We ran r²SCAN+rVV10 on Ba2ClSb in No. 166 and found that its crystal density is 4.60 g/cm^3, its E_hull (compound itself excluded from the hull) is 76 meV/atom and its atomization energy per atom is 4.07 eV atom⁻¹.
We ran DFT (r2SCAN) on O4S2Zr3 in No. 44 and found that its crystal density is 5.00 g/cm^3, its E_hull (compound itself excluded from the hull) is 91 meV/atom and its atomization energy per atom is 6.84 eV atom⁻¹.
When Ag2AuI3 in No. 36 is calculated with r²SCAN+rVV10, the crystal density is 6.80 g/cm^3, the E_hull (compound itself excluded from the hull) is 36 meV/atom and the atomization energy per atom is 2.58 eV atom⁻¹.
We ran DFT (r2SCAN) on H13Li5Ni2 in No. 8 and found that its crystal density is 1.76 g/cm^3, its E_hull (compound itself excluded from the hull) is 32 meV/atom and its atomization energy per atom is 2.63 eV atom⁻¹.
When Cu2MnS4V in No. 111 is calculated with DFT (r2SCAN), the crystal density is 3.63 g/cm^3, the E_hull (compound itself excluded from the hull) is 81 meV/atom and the atomization energy per atom is 4.23 eV atom⁻¹.
In the lab, FeTiO3 (ilmenite, R-3) shows a density of 4.7 g/cm³. When iron(II) titanate in No. 2 is calculated with r²SCAN+U, the crystal density is 4.74 g/cm^3 and the E_hull (compound itself excluded from the hull) is -18 meV/atom.
We ran DFT (r2SCAN) on GdO(OH) in P-421m and found that its crystal density is 7.16 g/cm^3, its E_hull (compound itself excluded from the hull) is -31 meV/atom and its atomization energy per atom is 5.80 eV atom⁻¹.
When B2Co2N3Y3 in No. 139 is calculated with DFT (r2SCAN), the crystal density is 6.26 g/cm^3, the atomization energy per atom is 6.17 eV atom⁻¹ and the DOS at E_F is 0.20 per eV per atom.
We ran r²SCAN+U+rVV10 on Cs3F9Mn2 in No. 8 and found that its crystal density is 4.45 g/cm^3 and its E_hull (compound itself excluded from the hull) is 53 meV/atom.
We ran DFT (r2SCAN) on InNbS2 in No. 187 and found that its crystal density is 5.41 g/cm^3, its E_hull (compound itself excluded from the hull) is -25 meV/atom, its atomization energy per atom is 4.73 eV atom⁻¹ and its DOS at E_F is 0.38 per eV per atom.
As measured, CuWO4 (distorted wolframite, P-1) has a density of 7.79 g/cm³ (single crystal, X-ray density, X-ray diffraction). When monoclinic wolframite-type copper tungstate is calculated with DFT (PBEsol), the crystal density is 8.00 g/cm^3.
We ran DFT (r2SCAN) on BeH4Sr in No. 141 and found that its crystal density is 2.63 g/cm^3 and its atomization energy per atom is 2.95 eV atom⁻¹.